[DFT (PBE)] GaAl2Sb3 (space group #156), -2.4% uniaxial deformation along [0001]: average lateral strain = 0.492 %
[DFT (PBEsol)] HfSiC2 (space group P63mc), -1.5% uniaxial strain along [11-20]: average lateral strain = 0.411 %
[DFT (PBE)] Fe3AlO6 (space group R3), +0.8% uniaxial strain along [0001]: average lateral strain = -0.204 %
[DFT (PBE)] Cd5HgZn2Se8 (space group #156), -2% uniaxial deformation along [0001]: average lateral strain = 0.633 %
[PBE+D3(BJ)] WSeTe (space group P63mc), +1% uniaxial strain along [11-20]: average lateral strain = -0.166 %
[DFT (PBEsol)] Sn2GePb (space group #156), -1% uniaxial deformation along [0001]: average lateral strain = 0.268 %
[DFT (LDA)] CdMnTe2 (space group #164), -3% uniaxial deformation along [0001]: average lateral strain = 1.226 %
[DFT (PBEsol)] Fe2SeTe (space group P-6m2), +3% uniaxial strain along [1-100]: average lateral strain = -0.804 %
[DFT (LDA)] SnSiGe2 (space group P3m1), -1.5% uniaxial strain along [11-20]: average lateral strain = 0.336 %
[DFT (r2SCAN)] TaNbCN (space group #156), -1.2% uniaxial deformation along [0001]: average lateral strain = 0.191 %
[DFT (PBE)] 3R-copper indium oxide, -2% uniaxial deformation along [0001]: average lateral strain = 0.841 %
[rVV10] Pb2TiSnO6 (space group #99), -2% uniaxial deformation along [110]: average lateral strain = 1.225 %
[PBE+D3(BJ)] tetradymite-type Sb2SeTe2, +2.25% uniaxial deformation along [11-20]: average lateral strain = -0.746 %
[PBE+D3(BJ)] CuP2BiSe6 (space group P-31c), +0.75% uniaxial strain along [11-20]: average lateral strain = -0.259 %
[DFT (PBEsol)] W4GaAlC2 (space group #187), +1% uniaxial deformation along [0001]: average lateral strain = -0.453 %
[DFT (PBE)] 21R-SiC (space group R3m), +1.5% uniaxial strain along [0001]: average lateral strain = -0.120 %